Q: What does ωB97X-D3(BJ) give for the transition state of the gas-phase protolysis Ti(CH3CH(CH3)O)4 + HI → Ti(CH3CH(CH3)O)3I + CH3CH(CH3)OH (singlet reaction channel)?
A: The Ti-O distance (breaking bond) is 1.86 Å, the order of the breaking titanium-oxygen bond from Mayer analysis is 0.73, the H-I distance (breaking bond) is 1.70 Å, the order of the breaking hydrogen-iodine bond from Mayer analysis is 0.83, the forming Ti–I bond length is 4.21 Å and the Mayer bond order of the forming Ti-I bond is 0.05.

Task: estimate the B3LYP-D4/C-PCM result for the intermediate formed during Ti–O scission of the TiO₂ model cluster Ti(OH)₃-OTi(OH)₃ by aqueous H₃PO₄ (2 further explicit waters, etchant at 1 mol/L, a path on which the metal first binds the new group; at this point: with the bond whole and a new group other than water on the metal).
Answer: internuclear distance of the scissile Ti–O bond to the leaving group 1.899 Å

Task: estimate the ωB97X-D3(BJ) result for the gas-phase conversion of Ti(OH)₃F to Ti(OH)₄ via protonolysis by H₂O with release of HF.
Answer: r(Ti–O) for the bond formed in the first product 1.80 Å, MBO of the newly formed Ti–O bond in product 1 1.05, Ti Hirshfeld charge (first product) 0.70 e, newly formed H–F bond distance in product 2 0.93 Å and Mayer bond order between the newly bonded H and F atoms in the second product 0.97

Q: What does ωB97X-D3(BJ) give for the gas-phase conversion of Ti(CH₃O)₂I₂ to Ti(CH₃O)₃I via protonolysis by CH₃OH with release of HI?
A: The r(Ti–O) for the bond formed in the first product is 1.77 Å, the MBO of the newly formed Ti–O bond in product 1 is 1.05, the Ti Hirshfeld charge (first product) is 0.55 e, the newly formed H–I bond distance in product 2 is 1.61 Å and the Mayer bond order between the newly bonded H and I atoms in the second product is 0.99.